Calculated properties

Pt4Sn intermetallic (#83) was studied in r2SCAN, where its mass per unit volume equals 18.55 g/cm^3, its formation energy with respect to competing phases equals 33 meV/atom, its cohesive energy equals 5.48 eV atom⁻¹ and its density of states at the Fermi level equals 0.88 per eV per atom.